DFT results

HfZrO4 [No. 7], W_Hf–V_O pair, polar orthorhombic phase, Hf and Zr in alternate (001) planes, charge -1, spin 1/2, on the O site with 1 Hf and 2 Zr at a mean 2.11 Å, about C1 symmetry, nucleus: Hf with 7 O at 2.04 to 2.25 Å, 3.43 Å from the atom with the most spin / PBEsol on HSE06 geometries (remark: hardly checked against measurements for such a metal; this charge is never the stable one; the ground state is unsure; the isotropic part lacks core polarization) / A_iso(¹⁷⁷Hf): 18.1 MHz / ¹⁷⁷Hf anisotropic hyperfine parameter b (A∥ = a + 2b): 0.41 MHz
monoclinic Ga2O3, N_O–V_Ga pair, on the Ga site with 4 O neighbours at a mean 1.84 Å and the O site with 3 Ga neighbours at a mean 1.87 Å, net spin 1 μB at charge +1 and 2 μB at charge 0, in a metastable form at charge +1 / DD-r2SCAN (remark: it has rearranged away from the named sites; the same atoms are lower as another defect; one charge is never the lowest (negative U)) / total mass-weighted distortion ΔQ (+1/0): 5.55 amu^½ Å / maximum displacement of any atom between the q = +1 and q = 0 geometries: 0.83 Å
an intermediate of the gas-phase insertion MoBr4 + SiF2 → Mo(SiBrF2)Br3, triplet, with both the old and the new bonds / ωB97X-D3(BJ) / S − S(separated reactants) at 298 K and 1 bar: -150.2 J/(mol K) / sum of Hirshfeld charges on the atoms of the first reactant: -0.01 e / α minus β electron population on the first reactant's atoms: 1.92
4H-SiC, Rh_i defect, 4H polytype, charge +2, spin 1/2, about Cs symmetry, nucleus: Si with 4 C at 1.87 to 1.89 Å, 3.74 Å from the atom with the most spin / DD-PBE0 on HSE06 geometries (remark: the isotropic part lacks core polarization) / isotropic hyperfine constant a(²⁹Si): -20.1 MHz / silicon-29 dipolar hyperfine coupling constant (A∥ − A_iso)/2: -2.06 MHz
a-InZnO (In:Zn = 5:1), In atom (bonded to 4 O at 2.03 to 2.16 Å), defect-free, quenched sample 4 / LAK on r2SCAN geometries (remark: such values missed their lab check, which had only other elements; a learned potential made the glass) / nuclear quadrupole interaction constant C_Q(¹¹⁵In): 261 MHz
reconstructed F-terminated a-SiO2 surface, one impact of a neutral 50 eV Ar atom, incident along the normal, aimed at a point 0.1 Å from the middle of the widest gap between the top atoms, on a line that passes 1.84 Å from F 0.5 Å below the top and 1.56 Å from O 1.2 Å below the top, slab at 0 K, depths below the host's highest atom, negative above it / r2SCAN molecular dynamics (remark: the total energy wasn't well conserved; one trajectory, not a mean; a learned potential made the glass) / projectile KE after 539.3 fs: 0.08 eV
CH2CF2(a) → CHCF2(a) + H(a) on the Ir(100) facet / harmonic transition-state theory on RPBE//rev-vdW-DF2 / log₁₀ of the forward rate constant k_f (s⁻¹) at 200 °C: 8.3 / log₁₀ of the forward rate constant k_f (s⁻¹) at 300 °C: 9.1 / log₁₀ of the forward rate constant k_f (s⁻¹) at 400 °C: 9.6 / log₁₀(k_−1/s⁻¹), reverse step, per site with θ = 1 for each reacting adsorbate, T = 300 °C: 7.7 / common logarithm of the reaction probability per molecule striking the surface from the gas at 300 °C: -1.5
Al substituting for W at the (114)[1-10] symmetric tilt grain boundary in C11b WSi2, one solute atom per 0.82 nm² / DFT-PBEsol (remark: not checked against measurements) / impurity segregation energy at the most favourable site with respect to a substitutional lattice site in bulk WSi2 (negative = exothermic): -1.70 eV
β-Si3N4(0001) with 6.0 NH2 and 6.0 NH per nm², band of the N-H stretch of weakly hydrogen-bonded NH2 bonded to Si (one mode per cell) at the reacting site before the step N-HfCl2(NH2)* + NH3 → N-HfCl(NH2)2* + HCl (earlier: HfCl4 binds at N-H and loses Cl as HCl, then NH3 replaces the grafted group's Cl with NH2, releasing HCl), 1.5 nm² cell / DFT-PBEsol / mean bond length ⟨r⟩ of the stretching bonds: 1.038 Å
V_O near the m-HfO2(001)/a-SiO2 interface, 1.5 Å into the monoclinic HfO2 from interface 1 / HISS (remark: one site in one model; the defect moves or rebonds away from this site; its rebonding leaves an atom further out short of a bond; the same calculation in HSE06 missed its lab check) / defect level (+2/0) measured from the valence band edge of monoclinic HfO2: 4.69 eV / defect level (0/-2) measured from the valence band edge of monoclinic HfO2: 6.17 eV
self-standing TiO2(111) film of 4 cationic layers derived from the bulk brookite structure, indexed on a 9.2 × 5.4 × 5.1 Å cell, with 4 HF taken up on each face per 74 Å² cell / r2SCAN+rVV10 (remark: not checked against measurements) / σ_surf along the 7.47 Å cell vector (tension-positive convention): -0.87 N/m / in-plane surface stress normal to the 7.47 Å lattice vector (positive = tensile): -0.65 N/m / magnitude of the surface shear stress along the 7.47 Å cell edge: 0.45 N/m
MoSi2 [I4/mmm], free-standing 2.04 nm diameter [100] nanowire, 78 atoms per repeat, as Mo26Si52, 300 K, current along the wire / RPBE on rescaled r2SCAN geometries (remark: not checked against measurements; functionals differ widely on its moments; its moments gain little, and may vanish with more k-points) / Sharvin conductance: 13.4 G₀ / area-specific ballistic conductance G_bal/A: 0.314 ×10¹⁵ S/m² / specific ballistic conductance (G/A) divided by its bulk value: 2.82 / conductivity relative to bulk at the same constant relaxation time: 1.27 / majority-spin fraction of the ballistic conductance: 47 %
amorphous Al2O3 with 7.2 OH per nm², C atom (bonded to 3 H and C; 5.3 Å above the adsorbate-free surface's top heavy atom; one of 3 alike) of intact adsorbed Zr(NEtMe)4, coverage 0.45 per nm² / r2SCAN ΔSCF on r2SCAN+rVV10 geometries (remark: its lab check passed, but had no case like this; one small patch, and a learned potential made the glass; the surface is metastable, as it has a lower form; at best metastable, as a reacted form is lower; a bond of the surface opens) / C 1s binding energy (referenced to the vacuum level of the adsorbate-free surface, calibrated to one measured line): 290.19 eV
O-covered Au(111) at a coverage of 20.6 O atoms/nm², starting from the clean surface, reaction 1/2 O2(g) → O(surface), 0.87 nm² cell / rev-vdW-DF2//r2SCAN+rVV10 (remark: r2SCAN+rVV10 missed its lab check; a rebuilt layer, which a real surface needn't reach) / average reaction energy from zero to this coverage: -0.17 eV / mean differential reaction energy over the coverage step from 13.7 per nm² to this coverage: -0.25 eV
layered hexagonal Al0.67Sc0.33N co-doped with 4.17 cat% Ca and 4.17 cat% Hf, held flat, stress-free, one quasi-random Al28Sc16Hf2Ca2N48 cell / r2SCAN+rVV10 / volume per cation site: 22.71 Å^3 / c/a axial ratio: 1.244
bare Mo(110), Ta atom (bonded to 5 F, and to Mo of the surface) of intact adsorbed TaF5, coverage 0.89 per nm² / r2SCAN on r2SCAN+rVV10 geometries (remark: partly dissociated, with a bond stretched by over 18%) / net Bader charge of the tantalum atom in the ground state: 2.23 e / atoms-in-molecules (AIM) charge on Ta with the core vacancy present and its charge counted: 1.79 e / increase in the adsorbate's Bader electron population with the core hole (an overestimate of the charge transfer): 1.26
tetragonal SrTiO3, Cr_Ti defect, charge +1, spin 1/2, about C1 symmetry, nucleus: Cr with 6 O at 1.75 to 2.11 Å, part of the defect and with the most spin / r2SCAN on HSE06 geometries (remark: some of the distortion may be the host's own) / spin density integrated over the atom's Voronoi cell: 1.008 electrons
near-interface O vacancy in a-SiO2/β-Ga2O3(-201), 1.5 Å into the amorphous SiO2 from interface 1, total charge 0, reaction: among the atoms of Si-Si + a free H atom, a step that forms Ga-O and Si-H / DFT-r2SCAN (remark: one path at one site in one model; a more direct path may be much lower; may include a change elsewhere in the stack; the start is hardly a minimum; only H's modes are counted; not checked against measurements) / ZPE correction to the forward barrier (H): 0.005 eV / zero-point correction to the forward migration or reaction barrier for ²H: 0.004 eV / ΔE_ZPE,rev (H): -0.179 eV / change in reverse barrier height due to zero-point energy, D case: -0.127 eV / ZPE correction to ΔE_rxn with ordinary hydrogen (protium): 0.184 eV / ΔE_ZPE (reaction, D): 0.130 eV
bare wurtzite ZnO(10-10), ordered monolayer of the sulfonic acid C8H18O3S (R-SO3H → RSO3* + H*, R = octyl, H* on a surface anion), 2.39 molecules per nm², 2 per cell / rev-vdW-DF2 (remark: not checked against measurements) / monolayer formation energy per molecule from the uncoated substrate and the vapor (negative values favorable): -3.22 eV / area-normalized reaction energy with respect to the uncoated substrate and the vapor (negative values favorable): -7.7 eV/nm²
bare GaN(10-10), band of the skeletal bend at N bonded to two C and two Ga (mixed with the skeletal bend at Ga bonded to four N; rock of CH3 bonded to N; the higher in wavenumber of 2 such; one mode per cell) at the reacting site after the step Hf(NMe2)4 → Hf(NMe2)3* + NMe2*, 1.0 nm² cell / DFT-PBEsol (remark: not checked against measurements; the product may have lower forms) / surface-normal component of the infrared intensity per cell: 0.1 km/mol
Ru(0001), with a full layer of H in fcc hollows, N atom (bonded to 2 H and C, and to Ru of the surface) of intact adsorbed MeNH2, coverage 0.99 per nm² / r2SCAN ΔSCF on r2SCAN+rVV10 geometries (remark: not checked against measurements) / core-level N 1s binding-energy shift (relative to N bonded to 2 H and C in gaseous MeNH2, after adding the adsorbate-free surface's work function): -0.48 eV / initial-state part of the N 1s shift (relative to N bonded to 2 H and C in gaseous MeNH2, after adding the adsorbate-free surface's work function): 2.69 eV / final-state (screening) part of the N 1s shift (relative to N bonded to 2 H and C in gaseous MeNH2, after adding the adsorbate-free surface's work function): -3.17 eV
bis(cyclopentadienyl)magnesium adsorbed on a bare Al(111) slab, coverage 0.91 per nm², intact / r2SCAN+rVV10 (remark: some Bader basins are ill defined) / q_ads (Bader, net): -0.01 e
polar orthorhombic (Pca21) ZrO2 with Sc on 12.5% of the cation sites and compensating vacancies on 3.12% of the O sites, clamped to the polar phase's (001) plane at +2% biaxial strain, in its own lowest orientation, one quasi-random Zr28Sc4O62 cell / r2SCAN+rVV10 / volume per cation site: 34.51 Å^3 / average in-plane normal stress, (σ_1 + σ_2)/2, tension positive: 5.3 GPa
[Cr(C2H8N2)(H2O)4]³⁺(aq) ⇌ [Cr(C2H8N2)(OH)(H2O)3]²⁺(aq) + H⁺(aq), ligand, in any protonation state: ethylenediamine / r2SCAN-D4/SMD//B3LYP-D4 with 12 explicit outer waters (remark: the same calculation in ωB97M-V/SMD missed its lab check; the method's mean absolute error on like measurements is 2.6 log units) / acid ionization constant (pK_a) at 25 °C: -0.2